PBEsol on r²SCAN+rVV10 geometries run on m-ZrO2 (111) slab in vacuum (P21/c, 6 cation layers), bare, doped with 2 Gd for Zr and 1 O vacancy per 49 Å² cell, dopants in the outermost cation layer (remark: the same calculation in r2SCAN+rVV10 missed its lab check) finished: segregation energy (mid-film reference, negative values favorable) = -0.880 eV per Gd